DFT results

compound; space group; system; theory; remark; result
rhombohedral aluminum(III) oxide; R-3c, No. 167; corundum lattice, stretched along [10-11] with full lateral and shear relaxation; r²SCAN; -; "lateral strain in the [-12-10] direction at 1% elongation -0.1 %; lateral strain in the [-12-10] direction at 2.5% elongation -0.2 %; lateral strain in the [-12-10] direction at 5% elongation -0.4 %; lateral strain in the [-12-10] direction at 7.5% elongation -0.4 %; lateral strain in the [-12-10] direction at 10% elongation -0.3 %; lateral strain in the [-12-10] direction at 12.5% elongation 0.0 %"
cubic platinum dialuminide; Fm-3m, No. 225; fluorite structure, uniaxial tension along [100], all other stress components relaxed; r²SCAN; past the first instability in r2SCAN; "transverse strain ε_⊥ orthogonal to [010] and the load under an applied tensile strain of 10% -3.7 %; transverse strain ε_⊥ orthogonal to [010] and the load under an applied tensile strain of 12.5% -4.6 %; transverse strain ε_⊥ orthogonal to [010] and the load under an applied tensile strain of 15% -5.5 %; transverse strain ε_⊥ orthogonal to [010] and the load under an applied tensile strain of 17.5% -6.3 %; transverse strain ε_⊥ orthogonal to [010] and the load under an applied tensile strain of 20% -7.0 %; transverse strain ε_⊥ orthogonal to [010] and the load under an applied tensile strain of 22.5% -7.7 %"
cubic cobalt disilicide; Fm-3m, No. 225; CaF2-type, uniaxial tensile stress along [100] superimposed on a fixed hydrostatic pressure of 8 GPa, other stresses relaxed, stress and strain measured from the pressurized state; r²SCAN; "run without spin, though a magnetic state lies lower at the highest stress; past the first instability in r2SCAN"; "transverse strain ε_⊥ orthogonal to [010] and the load under an applied tensile strain of 45% -9.8 %; transverse strain ε_⊥ orthogonal to [010] and the load under an applied tensile strain of 47.5% -10.0 %; transverse strain ε_⊥ orthogonal to [010] and the load under an applied tensile strain of 50% -10.2 %; transverse strain ε_⊥ orthogonal to [010] and the load under an applied tensile strain of 52.5% -10.4 %; transverse strain ε_⊥ orthogonal to [010] and the load under an applied tensile strain of 55% -10.6 %; transverse strain ε_⊥ orthogonal to [010] and the load under an applied tensile strain of 57.5% -10.8 %"
cubic iridium; Fm-3m, No. 225; compressed along the [100] axis, cell otherwise free to relax; r²SCAN; -; "transverse strain perpendicular to the loading direction and to [010] at 0.8% compressive strain 0.2 %; transverse strain perpendicular to the loading direction and to [010] at 2% compressive strain 0.6 %; transverse strain perpendicular to the loading direction and to [010] at 4% compressive strain 1.3 %; transverse strain perpendicular to the loading direction and to [010] at 6% compressive strain 2.0 %; transverse strain perpendicular to the loading direction and to [010] at 8% compressive strain 2.9 %"
cubic titanium(III) nitride; Fm-3m, No. 225; compressed along the [100] axis, cell otherwise free to relax; r²SCAN; past the first instability in r2SCAN; "transverse strain perpendicular to the loading direction and to [010] at 14% compressive strain 3.3 %; transverse strain perpendicular to the loading direction and to [010] at 16% compressive strain 3.9 %; transverse strain perpendicular to the loading direction and to [010] at 18% compressive strain 4.9 %; transverse strain perpendicular to the loading direction and to [010] at 20% compressive strain 5.7 %; transverse strain perpendicular to the loading direction and to [010] at 22% compressive strain 6.5 %; transverse strain perpendicular to the loading direction and to [010] at 24% compressive strain 7.7 %"
trigonal silicon(IV) oxide; P3121, No. 152; α-quartz, uniaxial compression along [2-1-10], all other stress components relaxed; r²SCAN; -; "transverse strain perpendicular to the loading direction and to [01-10] at 0.8% compressive strain 0.1 %; transverse strain perpendicular to the loading direction and to [01-10] at 2% compressive strain 0.2 %; transverse strain perpendicular to the loading direction and to [01-10] at 4% compressive strain 0.3 %; transverse strain perpendicular to the loading direction and to [01-10] at 6% compressive strain 0.4 %; transverse strain perpendicular to the loading direction and to [01-10] at 8% compressive strain 0.4 %; transverse strain perpendicular to the loading direction and to [01-10] at 10% compressive strain 0.5 %"
hexagonal tantalum(III) nitride; P-6m2, No. 187; WC-type, uniaxial tension along [0001], other stress components relaxed; r²SCAN; -; "lateral strain in the [2-1-10] direction at 1% elongation -0.2 %; lateral strain in the [2-1-10] direction at 2.5% elongation -0.4 %; lateral strain in the [2-1-10] direction at 5% elongation -0.7 %; lateral strain in the [2-1-10] direction at 7.5% elongation -1.0 %; lateral strain in the [2-1-10] direction at 10% elongation -1.3 %; lateral strain in the [2-1-10] direction at 12.5% elongation -1.5 %"
cubic elemental tantalum; Im-3m, No. 229; tensile axis ∥ [221], all other σ_ij = 0; r²SCAN; -; "lateral strain in the [1-10] direction at 1% elongation -0.3 %; lateral strain in the [1-10] direction at 2.5% elongation -0.6 %; lateral strain in the [1-10] direction at 5% elongation -1.2 %; lateral strain in the [1-10] direction at 7.5% elongation -1.6 %; lateral strain in the [1-10] direction at 10% elongation -1.3 %; lateral strain in the [1-10] direction at 12.5% elongation -2.0 %"
cubic germanium; Fd-3m, No. 227; constant hydrostatic P = 8 GPa, tension ∥ [100], other σ_ij relaxed, σ and ε referenced to the state under P alone; r²SCAN; past the first instability in r2SCAN; "transverse strain ε_⊥ orthogonal to [010] and the load under an applied tensile strain of 22.5% -5.3 %; transverse strain ε_⊥ orthogonal to [010] and the load under an applied tensile strain of 23.5% -5.7 %; transverse strain ε_⊥ orthogonal to [010] and the load under an applied tensile strain of 25% -6.2 %; transverse strain ε_⊥ orthogonal to [010] and the load under an applied tensile strain of 27.5% -7.5 %"
cubic elemental silicon; Fd-3m, No. 227; tensile axis ∥ [111], all other σ_ij = 0; r²SCAN; -; "transverse strain ε_⊥ orthogonal to [1-10] and the load under an applied tensile strain of 15% -1.5 %; transverse strain ε_⊥ orthogonal to [1-10] and the load under an applied tensile strain of 17.5% -1.6 %; transverse strain ε_⊥ orthogonal to [1-10] and the load under an applied tensile strain of 20% -1.7 %; transverse strain ε_⊥ orthogonal to [1-10] and the load under an applied tensile strain of 22.5% -1.8 %"
cubic copper; Fm-3m, No. 225; constant hydrostatic P = 8 GPa, tension ∥ [100], other σ_ij relaxed, σ and ε referenced to the state under P alone; r²SCAN; past the first instability in r2SCAN; "lateral strain in the [010] direction at 10% elongation -3.4 %; lateral strain in the [010] direction at 12.5% elongation -3.9 %; lateral strain in the [010] direction at 15% elongation -4.4 %; lateral strain in the [010] direction at 17.5% elongation -4.9 %; lateral strain in the [010] direction at 20% elongation -5.2 %; lateral strain in the [010] direction at 22.5% elongation -5.6 %"
tetragonal tungsten silicide; I4/mmm, No. 139; C11b phase, under uniaxial tensile stress along [101]; r²SCAN; -; "lateral strain in the [010] direction at 1% elongation -0.2 %; lateral strain in the [010] direction at 2.5% elongation -0.5 %; lateral strain in the [010] direction at 5% elongation -0.8 %; lateral strain in the [010] direction at 7.5% elongation -1.2 %; lateral strain in the [010] direction at 10% elongation -1.6 %"
Mo; Im-3m; in tension along [221], other stresses relaxed; r²SCAN; -; "lateral strain in the [1-10] direction at 15% elongation -4.1 %; lateral strain in the [1-10] direction at 17.5% elongation -4.4 %; lateral strain in the [1-10] direction at 20% elongation -4.6 %"
GaN; P63mc; wurtzite structure, in tension along [10-11], other stresses relaxed; r²SCAN; -; "lateral strain in the [-12-10] direction at 15% elongation -1.7 %; lateral strain in the [-12-10] direction at 17.5% elongation -1.7 %; lateral strain in the [-12-10] direction at 18.8% elongation -1.6 %"
cubic ruthenium monoaluminide; Pm-3m, No. 221; compressed along the [100] axis, cell otherwise free to relax; r²SCAN; "the structure may change to another form before the highest stress; past the first instability in r2SCAN"; [010] lateral strain at a longitudinal compressive strain of 30% 19.5 %
GaAs; F-43m; ordered alloy with Si on 1 of 8 As sites, neutral Ga8As7Si cell of symmetry F-43m, in tension along [111], other stresses relaxed; r²SCAN; -; "lateral strain in the [1-10] direction at 1% elongation -0.2 %; lateral strain in the [1-10] direction at 2.5% elongation -0.6 %; lateral strain in the [1-10] direction at 5% elongation -1.0 %; lateral strain in the [1-10] direction at 7.5% elongation -1.4 %; lateral strain in the [1-10] direction at 10% elongation -1.6 %; lateral strain in the [1-10] direction at 12.5% elongation -1.9 %"
aluminium nitride; P63mc, No. 186; ordered substitutional alloy with Cd occupying 1/8 of the Al sites, B4 parent lattice, cell formula Al7CdN8, cell symmetry P3m1, total charge 0, tensile axis [0001], uniaxial stress conditions; r²SCAN; -; "transverse strain ε_⊥ orthogonal to [2-1-10] and the load under an applied tensile strain of 1% -0.3 %; transverse strain ε_⊥ orthogonal to [2-1-10] and the load under an applied tensile strain of 2.5% -0.6 %; transverse strain ε_⊥ orthogonal to [2-1-10] and the load under an applied tensile strain of 5% -1.1 %; transverse strain ε_⊥ orthogonal to [2-1-10] and the load under an applied tensile strain of 7.5% -1.4 %; transverse strain ε_⊥ orthogonal to [2-1-10] and the load under an applied tensile strain of 10% -1.7 %; transverse strain ε_⊥ orthogonal to [2-1-10] and the load under an applied tensile strain of 12.5% -1.9 %"
cubic aluminium; Fm-3m, No. 225; constant hydrostatic P = 4 GPa, tension ∥ [111], other σ_ij relaxed, σ and ε referenced to the state under P alone; r²SCAN; past the first instability in r2SCAN; "lateral strain in the [1-10] direction at 17.5% elongation -2.8 %; lateral strain in the [1-10] direction at 20% elongation -3.0 %; lateral strain in the [1-10] direction at 22.5% elongation -3.2 %; lateral strain in the [1-10] direction at 25% elongation -3.4 %; lateral strain in the [1-10] direction at 27.5% elongation -3.5 %; lateral strain in the [1-10] direction at 30% elongation -3.7 %"
hexagonal elemental ruthenium; P63/mmc, No. 194; tensile axis ∥ [10-11], all other σ_ij = 0; r²SCAN; -; "transverse strain ε_⊥ orthogonal to [-12-10] and the load under an applied tensile strain of 10.6% -3.6 %; transverse strain ε_⊥ orthogonal to [-12-10] and the load under an applied tensile strain of 11.2% -4.3 %; transverse strain ε_⊥ orthogonal to [-12-10] and the load under an applied tensile strain of 12.5% -13.3 %"
rhombohedral lithium metaniobate; R3c, No. 161; LiNbO3-type, uniaxial tension along [0001], other stress components relaxed; r²SCAN; past the first instability in r2SCAN; "lateral strain in the [2-1-10] direction at 12.5% elongation -2.3 %; lateral strain in the [2-1-10] direction at 15% elongation -2.5 %; lateral strain in the [2-1-10] direction at 17.5% elongation -2.7 %; lateral strain in the [2-1-10] direction at 20% elongation -2.7 %; lateral strain in the [2-1-10] direction at 22.5% elongation -2.6 %; lateral strain in the [2-1-10] direction at 25% elongation -2.4 %"
CaF2; Fm-3m; fluorite-type structure, in tension along [110], other stresses relaxed; r²SCAN; -; "transverse strain ε_⊥ orthogonal to [001] and the load under an applied tensile strain of 1% -0.5 %; transverse strain ε_⊥ orthogonal to [001] and the load under an applied tensile strain of 2.5% -1.1 %; transverse strain ε_⊥ orthogonal to [001] and the load under an applied tensile strain of 5% -2.2 %; transverse strain ε_⊥ orthogonal to [001] and the load under an applied tensile strain of 7.5% -3.1 %; transverse strain ε_⊥ orthogonal to [001] and the load under an applied tensile strain of 10% -4.0 %"
hexagonal trisilicon tetranitride; P63/m, No. 176; structure type β-Si3N4, tensile axis ∥ [0001], other σ_ij = 0; r²SCAN; -; "lateral strain in the [2-1-10] direction at 1% elongation -0.2 %; lateral strain in the [2-1-10] direction at 2.5% elongation -0.4 %; lateral strain in the [2-1-10] direction at 5% elongation -0.9 %; lateral strain in the [2-1-10] direction at 7.5% elongation -1.4 %; lateral strain in the [2-1-10] direction at 10% elongation -1.8 %; lateral strain in the [2-1-10] direction at 12.5% elongation -2.3 %"
cubic niobium(III) nitride; Fm-3m, No. 225; tensile axis ∥ [111], all other σ_ij = 0; r²SCAN; in r2SCAN the structure is unstable, or nearly so, even before it's strained; "lateral strain in the [1-10] direction at 30% elongation -7.8 %; lateral strain in the [1-10] direction at 32.5% elongation -8.1 %; lateral strain in the [1-10] direction at 35% elongation -8.3 %; lateral strain in the [1-10] direction at 37.5% elongation -8.4 %; lateral strain in the [1-10] direction at 40% elongation -8.5 %; lateral strain in the [1-10] direction at 42.5% elongation -8.6 %"
cubic elemental rhodium; Fm-3m, No. 225; compressed along the [100] axis, cell otherwise free to relax; r²SCAN; -; "[010] lateral strain at a longitudinal compressive strain of 0.8% 0.2 %; [010] lateral strain at a longitudinal compressive strain of 2% 0.6 %; [010] lateral strain at a longitudinal compressive strain of 4% 1.4 %; [010] lateral strain at a longitudinal compressive strain of 6% 2.2 %; [010] lateral strain at a longitudinal compressive strain of 8% 3.1 %; [010] lateral strain at a longitudinal compressive strain of 10% 4.1 %"
tetragonal moly disilicide; I4/mmm, No. 139; C11b phase, under uniaxial tensile stress along [111]; r²SCAN; -; "lateral strain in the [1-10] direction at 1% elongation -0.2 %; lateral strain in the [1-10] direction at 2.5% elongation -0.4 %; lateral strain in the [1-10] direction at 5% elongation -0.8 %; lateral strain in the [1-10] direction at 7.5% elongation -1.1 %; lateral strain in the [1-10] direction at 10% elongation -1.5 %"
cubic carbon; Fd-3m, No. 227; compressed along the [111] axis, cell otherwise free to relax; r²SCAN; -; "transverse strain perpendicular to the loading direction and to [1-10] at 24% compressive strain 4.0 %; transverse strain perpendicular to the loading direction and to [1-10] at 26% compressive strain 5.1 %; transverse strain perpendicular to the loading direction and to [1-10] at 27.2% compressive strain 6.4 %; transverse strain perpendicular to the loading direction and to [1-10] at 27.7% compressive strain 7.1 %; transverse strain perpendicular to the loading direction and to [1-10] at 28% compressive strain 7.5 %; transverse strain perpendicular to the loading direction and to [1-10] at 28.5% compressive strain 8.2 %"